clean Ir(111) surface, O atom (in Cl3MoO; bonded to Mo, and to Ir of the surface) of reacted MoOCl4 (split into Cl3MoO (on Ir) and Cl (on Ir)), surface coverage 0.98 nm⁻² by r2SCAN on r2SCAN+rVV10 geometries (remark: other products may be lower) → Bader charge on O in the ground state -0.81 e, Bader charge on core-ionised O, counting the hole's positive charge -0.62 e, adsorbate's uptake of Bader electrons in response to core ionisation (overstates the charge transfer) 0.91
gaseous Co(hfac)2, hfac: hexafluoroacetylacetonato by PBE0-D3(BJ) → energy of the doublet relative to the quartet 51.2 kJ/mol
amorphous SiO2 between TiN(001) electrodes with 1.7 more O per nm², Si atom (bonded to 4 O at 1.61 to 1.65 Å; 3.6 Å into the amorphous SiO2 from the electrode's outer plane) in a stack by LAK ΔSCF on r2SCAN geometries (remark: atoms' shifts narrowly missed their lab check; one small model of the interface; the shift's zero is unsure by a few tenths of an eV; the frozen core made Si's shifts 12% too large in test molecules) → Si 2p binding energy shift relative to the average in amorphous SiO2 at 3 to 5.5 Å from the metal -0.51 eV
HfO2 in the polar orthorhombic Pca2₁ phase with Al on 12.5% of the cation sublattice, layered by filling adjacent cation planes ⊥ b in turn, and charge-compensating vacancies on 3.12% of O sites, 0 GPa, relaxed Hf28Al4O62 supercell, single domain, 1-axis on the long axis, 3-axis on the polarization vector as defined from cubic fluorite by LDA (remark: not checked against measurements) → piezoelectric charge coefficient (d33) -3.1 pm/V, piezoelectric charge coefficient (d31) -1.2 pm/V, piezoelectric charge coefficient (d32) -1.6 pm/V, piezoelectric charge coefficient (d15) -1.9 pm/V, piezoelectric charge coefficient (d24) 5.9 pm/V, substrate-clamped piezoelectric response d33,f along c -4.12 pm/V